Within HSE06 ΔSCF on r2SCAN+rVV10 geometries, a C atom (bonded to 3 H and Al) of intact adsorbed AlMeCl2 on amorphous HfO2 with 6.7 OH per nm² (coverage 0.84 per nm²) (remark: not checked against measurements; one small patch, and a learned potential made the glass; partly dissociated, with a bond stretched by over 18%) is found to have a core-level C 1s binding-energy shift (relative to C bonded to 3 H and Al in gaseous AlMeCl2) of -2.83 eV.